Task: estimate the PBEsol result for PdCu2Te6 (space group P-31m).
Answer: average volume per atom 23.1 Å^3/atom

Task: estimate the r2SCAN result for CaSb (space group P6_3/mmc) (under biaxial strain of +4.5% in the (0001) plane, other dimensions fixed).
Answer: theoretical VBM–CBM gap 0.00 eV

Task: estimate the r2SCAN+rVV10 result for B2S2O9 (space group C2) (+1.5% biaxial strain in the (001) plane).
Answer: conduction-band effective mass 0.61 mₑ

Q: What does PBEsol give for ZnHfO3 (space group R3c)?
A: The conduction-band effective mass is 0.39 mₑ.

Q: What does HSE06 give for Cs2OsCl2Br4 (space group I4/mmm)?
A: The theoretical VBM–CBM gap is 1.34 eV.

Q: What does HSE06 give for B3Al4As6Bi (space group Imm2) (remark: doubtful: it includes the strain energy of another functional's geometry)?
A: The E_f is -0.09 eV/atom.

Q: What does GW (G₀W₀@PBEsol) give for Li2SnF6 (space group P321) (under biaxial strain of +2% in the (10-10) plane, other dimensions fixed)?
A: The theoretical VBM–CBM gap is 9.60 eV.

Q: What does MS1 give for AgCuAl2S4 (space group I-42m)?
A: The conduction-band effective mass is 0.25 mₑ.

Q: What does LDA give for Be2CuInTe4 (space group I-42m)?
A: The E_f is -0.27 eV/atom.

Task: estimate the SCAN+rVV10 result for Li3Ge (space group Fm-3m).
Answer: average volume per atom 14.7 Å^3/atom

Q: What does LDA give for Zn3SeTe2 (space group C222) (remark: doubtful)?
A: The m_h* (harmonic average over directions) is 0.256 mₑ.

Task: estimate the r2SCAN result for MoAgPt (space group Cmmm).
Answer: D(E) averaged from about 0.2 eV below to about 0.2 eV above E_F 0.715 states/eV per atom, Hill-averaged shear modulus G_H 73.36 GPa, E_Hill 195.6 GPa, Voigt-Reuss-Hill Poisson ratio ν_VRH 0.333, v_L (polycrystal) 4.585 km/s and polycrystalline transverse sound velocity 2.293 km/s